{"formula": "ordered InAs0.25Sb0.75", "sg": "Amm2", "xc": "PBEsol", "remark": "metallic, and in good metals electrons carry most of the heat; the lattice part leaves out scattering by electrons, so may be too high", "lowest optical phonon at the zone centre (negative if imaginary) [cm⁻¹]": 28.90, "mean lattice thermal conductivity at 300 K [W/(m K)]": 8.968, "mean lattice thermal conductivity at 300 K with a single isotope of each element [W/(m K)]": 8.996}
{"formula": "HfS3Se5Ti3", "sg": "P3m1", "xc": "HSE06+D3(BJ)", "density of states within about 0.4 eV of the Fermi level [states/eV per atom]": 0.133, "shear modulus (Hill average) [GPa]": 36.31, "Young's modulus (Hill average) [GPa]": 86.75, "elastic constant C11 [GPa]": 146.1, "elastic constant C12 [GPa]": 28.90, "elastic constant C13 [GPa]": 12.62}
{"formula": "IrZn6", "sg": "Fm-3m", "xc": "AM05", "volume [Å³/atom]": 14.8}
{"formula": "Pt4ScSr2YZn2", "sg": "C222", "xc": "PET-OMat-S (machine-learned potential)", "volume [Å³/atom]": 22.5}
{"formula": "CdPb3SeTe3", "sg": "R3m", "xc": "AM05", "calculated band gap [eV]": 0.46}
{"formula": "S2Sc2Te", "sg": "Immm", "xc": "PET-OMAD-S (machine-learned potential)", "formation energy [eV/atom]": -1.71}
{"formula": "Ge2LaPdZn", "sg": "I-4m2", "xc": "WC", "density of states within about 0.2 eV of the Fermi level [states/eV per atom]": 0.259}
{"formula": "Zn3SeTe2", "sg": "P63mc", "xc": "r2SCAN", "volume [Å³/atom]": 26.6}
{"formula": "B2GaP2Sb", "sg": "P3m1", "case": "at 5 GPa", "xc": "r2SCANh", "calculated band gap [eV]": 0.77}
{"formula": "HfPdCuIn", "sg": "F-43m", "case": "+1.5% biaxial strain in the (110) plane", "xc": "r2SCAN+D3(BJ)-ATM+SOC", "density of states within about 0.2 eV of the Fermi level [states/eV per atom]": 0.372, "mean Fermi velocity [10⁵ m/s]": 5.329, "energy relative to the unstrained cell [meV/atom]": 5.284, "mean in-plane stress, positive in tension [GPa]": 3.350}
{"formula": "CaCuGaSr", "sg": "Amm2", "xc": "rMS-RPBEl", "density of states within about 0.2 eV of the Fermi level [states/eV per atom]": 0.802, "mean Fermi velocity [10⁵ m/s]": 4.205}
{"formula": "PtSi", "sg": "Cmcm", "xc": "optB88-vdW", "density of states within about 0.2 eV of the Fermi level [states/eV per atom]": 0.328, "mean Fermi velocity [10⁵ m/s]": 5.258}
{"formula": "BaClPSr", "sg": "R3m", "xc": "SG4", "volume [Å³/atom]": 31.6}
{"formula": "MoPdV", "sg": "P4/nmm", "xc": "HSE06", "volume [Å³/atom]": 14.4}
{"formula": "AlTa2", "sg": "P-62m", "xc": "EAM (force field)", "volume [Å³/atom]": 17.9}
{"formula": "HfS3SeTi", "sg": "P3m1", "xc": "rVV10", "lowest optical phonon at the zone centre (negative if imaginary) [cm⁻¹]": 26.65}
{"formula": "S7SeW2Zr2", "sg": "P3m1", "xc": "r2SCAN", "density of states within about 0.4 eV of the Fermi level [states/eV per atom]": 0.259}
{"formula": "AlIrTaTi", "sg": "F-43m", "xc": "vdW-DF-C09", "remark": "not the ground state", "density of states within about 0.2 eV of the Fermi level [states/eV per atom]": 1.012, "mean Fermi velocity [10⁵ m/s]": 2.420, "spin polarisation near the Fermi level [%]": -1.92, "largest spin moment on one atom [μB]": 1.202}
{"formula": "PtSbSr", "sg": "P-6m2", "xc": "PBEsol", "resistivity times mean free path, ρλ (in the basal plane) [10⁻¹⁶ Ω m²]": 13.73, "resistivity times mean free path, ρλ (along c) [10⁻¹⁶ Ω m²]": 24.00}
{"formula": "AuO6Sr2Y", "sg": "Fm-3m", "xc": "MACE-MPA-0 (machine-learned potential)", "formation energy [eV/atom]": -2.15}
{"formula": "Fe2S4Sr", "sg": "I4/m", "xc": "HSE03", "remark": "without LO-TO splitting", "highest zone-center phonon [cm-1]": 394}
{"formula": "Al3Ba2GaO8", "sg": "P1", "xc": "MACE-MPA-0 (machine-learned potential)", "shear modulus (Hill average) [GPa]": 39.70, "Young's modulus (Hill average) [GPa]": 102.2, "highest zone-centre vibration of the computed cell [cm⁻¹]": 886.3, "energy of mixing from BaAl2O4 and BaGa2O4 in the Ama2 structure [meV/atom]": 1.761, "Poisson's ratio (Hill average)": 0.286, "longitudinal speed of sound in a polycrystal [km/s]": 5.641}
{"formula": "TiTaVC2", "sg": "C2", "xc": "PET-OMat-S (machine-learned potential)", "highest zone-centre vibration of the computed cell [cm⁻¹]": 773.5, "energy of mixing from TiTa2C2 and TiV2C2 in the Immm structure [meV/atom]": 35.19}
{"formula": "LiInS2", "sg": "R-3m", "xc": "PBEsol", "bulk modulus [GPa]": 54}
{"formula": "ordered In0.25Al0.75N", "sg": "R3m", "case": "+1.2% biaxial strain in the (0001) plane", "xc": "HSE06", "calculated smallest direct gap [eV]": 2.519}
{"formula": "SSe5Sn7Te", "sg": "R3m", "xc": "r2SCAN", "volume [Å³/atom]": 28.2}
{"formula": "CSi7", "sg": "Amm2", "xc": "GFN1-xTB (tight binding)", "volume [Å³/atom]": 19.1}
{"formula": "AgAu5In2", "sg": "I4/mmm", "xc": "HISS", "remark": "doubtful: it relaxed to a cell whose proportions differ from the given one's by over 8%", "volume [Å³/atom]": 18.3}
{"formula": "NiAs-type magnesium selenide", "xc": "r2SCAN", "calculated smallest direct gap [eV]": 3.263, "measured": "MgSe (zinc blende, F-43m): band gap = 4.05 eV (300 K)"}
{"formula": "B6NbTa2", "sg": "P6/mmm", "xc": "SCAN", "density of states within about 0.2 eV of the Fermi level [states/eV per atom]": 0.307}
{"formula": "BaPtIn3", "sg": "I4mm", "xc": "r2SCAN", "remark": "without LO-TO splitting", "highest zone-center phonon [cm-1]": 155}
{"formula": "K2SCl6", "sg": "Fm-3m", "xc": "B3PW91", "calculated band gap [eV]": 3.29}